crystal; symmetry; system; theory; result
Co; Fm-3m, No. 225; interstitial C paired with interstitial O, supercell of 108 sites, pair distance 3.70 Å, 1 shared host neighbour, C with 6 and O with 6 neighbouring Co; r2SCAN meta-GGA; "relaxation volume change ΔV_rel on pairing 0.1 Å3; largest displacement among the host lattice atoms 0.23 Å; Bader charge on C -0.96 e; shortest C-Co interatomic distance 1.82 Å; Bader charge on O -1.16 e; shortest O-Co interatomic distance 1.87 Å"
Ru; P63/mmc, No. 194; defect pair of silicon and off-center chlorine, each replacing one ruthenium atom,, 96-site cell, d_pair = 3.61 Å, site-to-site distance 3.79 Å, 2 host neighbors in common, CN(Cl–Ru) = 3; r2SCAN meta-GGA; "relaxation volume change ΔV_rel on pairing -0.1 Å3; largest displacement among the host lattice atoms 0.10 Å; Bader charge on Si 0.32 e; shortest Si-Ru interatomic distance 2.63 Å; Si off-site displacement 0.03 Å; Bader charge on Cl -0.47 e"
Nb; Im-3m, No. 229; pair of substitutional tantalum (replacing niobium) and interstitial oxygen atoms, 108-site cell, d_pair = 2.04 Å, 4 host neighbors in common, CN(O–Nb) = 5; r2SCAN meta-GGA; "relaxation volume change ΔV_rel on pairing 0.1 Å3; largest displacement among the host lattice atoms 0.40 Å; Bader charge on Ta 0.04 e; shortest Ta-Nb interatomic distance 2.74 Å; Ta off-site displacement 0.39 Å; Bader charge on O -1.38 e"